With r2SCAN+rVV10, we obtain for La–Hf–O glass (19.4 at.% La, 17.2 at.% Hf and 63.4 at.% O) (remark: a learned potential made the glass; this method failed its lab check; its conductivities tend to be low) a Allen-Feldman thermal conductivity (600 K) of 0.814 W/(m K).
Calculations on Si–Mg–O glass (24 at.% Si, 14.1 at.% Mg and 62 at.% O) with r2SCAN+rVV10 (remark: a learned potential made the glass; this method failed its lab check; its conductivities tend to be low) yield a Allen-Feldman thermal conductivity (100 K) of 0.471 W/(m K), a Allen-Feldman thermal conductivity (150 K) of 0.675 W/(m K), a Allen-Feldman thermal conductivity (200 K) of 0.817 W/(m K), a Allen-Feldman thermal conductivity (250 K) of 0.915 W/(m K), a Allen-Feldman thermal conductivity (400 K) of 1.08 W/(m K) and a Allen-Feldman thermal conductivity (500 K) of 1.14 W/(m K).
With r2SCAN+rVV10, we obtain for amorphous Ge17Sn14Se69 (remark: a learned potential made the glass; this method failed its lab check; its conductivities tend to be low) a Allen-Feldman thermal conductivity (600 K) of 0.140 W/(m K).
With r2SCAN+rVV10, we obtain for amorphous C63H20Si10N7 at 2.733 g/cm³ (remark: a learned potential made the glass; the glass is under strong stress; this method failed its lab check; its conductivities tend to be low) a Allen-Feldman thermal conductivity (600 K) of 2.02 W/(m K).